1. ordered ZnSiSb$_{0.5}$As$_{1.5}$ [C2]: r2SCAN meta-GGA formation enthalpy -0.20 eV/atom
2. NaCa8Mn15Sb16 [Cm]: r²SCAN+rVV10 formation enthalpy -0.62 eV/atom